formula	symmetry	case	theory	remark	work function Φ [eV]
(010) GeZr surface	Cmcm	15.1 Å slab	HSE06	-	3.4
(010) NiSi2Zr2 surface	C2/m	7.7 Å slab	PBEsol	-	4.1
(10-10) Ge3Ir2Ti3 surface	P-62m	12.2 Å slab	SOGGA	-	4.6
(10-10) Co3Ta surface	P6_3/mmc	8.8 Å slab	HSEsol	-	4.7
AgAu3Sc2	-	(110) film, ca. 12 Å thick, outermost silver exchanged for lithium	HSE06	-	4.1
NiSe6Ta2	-	Br_Se defect (site 2 of 3) in a sheet, 1 in every 18 substituted	r²SCAN	doubtful	5.1
(110) LaNiSc2 surface	P4/mmm	9.2 Å slab	r²SCAN	-	3.1
(100) Ga2LaZn5 surface	Immm	10.1 Å slab	r²SCAN	-	4.2